Simulation summary

Q: What does LDA give for monoclinic Cu3Ni (C2/m) (remark: doubtful: the average over energy may be far from the value at the Fermi level itself, and can even change the other way)?
A: The density of states within about 0.4 eV of the Fermi level is 0.522 states/eV per atom.

Task: estimate the GGA-PBEsol result for As substituting for Ge in Si4C3Ge (Amm2) (1 in 4).
Answer: density of states within about 0.4 eV of the Fermi level 0.107 states/eV per atom

Task: estimate the r²SCAN result for a neutral Ti-on-Al antisite (next to 7 Al and 5 Ti) in TiAl3 (C2/m) (24-atom cell).
Answer: density of states within about 0.4 eV of the Fermi level 0.623 states/eV per atom

Q: What does GGA-PBEsol give for a Sc atom occupying a Zr lattice site (ScZr) in cubic cobalt hexafluorozirconate (1 in 4)?
A: The density of states within about 0.4 eV of the Fermi level is 0.490 states/eV per atom, the spin polarisation near the Fermi level is -100 %, the net spin moment of the cell is 13 μB and the largest spin moment on one atom is 2.699 μB.

Q: What does LAK give for Sb substituting for Ge in W2GeSi3 (P2/m) (1 in 4)?
A: The density of states within about 0.4 eV of the Fermi level is 0.158 states/eV per atom.

Q: What does optB86b-vdW give for orthorhombic NbHfO4 (Pmmn) (remark: doubtful)?
A: The density of states within about 0.4 eV of the Fermi level is 0.512 states/eV per atom.

Q: What does LAK give for an O atom occupying a N lattice site (ON) (site 3 of 3) in orthorhombic NbTi4N5 (Immm) (20% O)?
A: The density of states within about 0.4 eV of the Fermi level is 0.491 states/eV per atom.

Q: What does GFN1-xTB (tight binding) give for a Cr atom occupying a W lattice site (CrW) in trigonal WNbSe4 (P-3m1) (1 in 6) (remark: doubtful: it relaxed to a cell whose proportions differ from the given one's by over 8%)?
A: The density of states within about 0.4 eV of the Fermi level is 0.623 states/eV per atom.

Task: estimate the vdW-DF result for a C atom occupying a N lattice site (CN) (site 1 of 4) in trigonal MoCrN2 (P3m1) (25% C) (remark: doubtful).
Answer: density of states within about 0.4 eV of the Fermi level 0.519 states/eV per atom

Q: What does r²SCAN give for a neutral vacant B site (VB) (next to 2 C) in rhombohedral B13C2 (R-3m) (30-atom cell)?
A: The density of states within about 0.4 eV of the Fermi level is 0.131 states/eV per atom.

Task: estimate the GGA-PBE result for Ca3Zr3Sn2C2 (P-4m2).
Answer: density of states within about 0.4 eV of the Fermi level 0.460 states/eV per atom

Q: What does GGA-PBEsol give for trigonal AlNbTiC (P-3m1)?
A: The density of states within about 0.4 eV of the Fermi level is 0.347 states/eV per atom.

Q: What does LDA give for As substituting for Se in TiMoSe2Te2 (P-6m2) (under -0.8% of biaxial strain in the (0001) plane (on the ordered crystal's own axes), 1 in 8) (remark: doubtful: the average over energy may be far from the value at the Fermi level itself, and can even change the other way)?
A: The density of states within about 0.4 eV of the Fermi level is 0.622 states/eV per atom.

Q: What does LDA give for a Cr atom occupying a vanadium lattice site (Cr_{V}) in trigonal VHfS4 (P-3m1) (1 in 4)?
A: The density of states within about 0.4 eV of the Fermi level is 0.423 states/eV per atom, the spin polarisation near the Fermi level is 63.70 %, the net spin moment of the cell is 5.097 μB and the largest spin moment on one atom is 2.475 μB.

Q: What does r²SCAN give for monoclinic Pt2TiZrSi4 (Pm) (remark: doubtful: the average over energy may be far from the value at the Fermi level itself, and can even change the other way)?
A: The density of states within about 0.4 eV of the Fermi level is 0.382 states/eV per atom.

Task: estimate the LDA result for a Sn atom occupying an Al lattice site (SnAl) (next to 8 Al, 2 W and 2 Zr) in monoclinic Al6WZr (C2/m) (under +1% of biaxial strain in the (001) plane ({101} on the underlying tetragonal axes), 2.78% Sn).
Answer: density of states within about 0.4 eV of the Fermi level 0.316 states/eV per atom